First-principles data

DFT (LDA) predicts that neutral copper in an interstitial position (Cu_i) in Sr2CaF6 (space group No. 164) (supercell of 36 atoms) has a maximum displacement of a host atom from its unrelaxed position of 0.065 Å.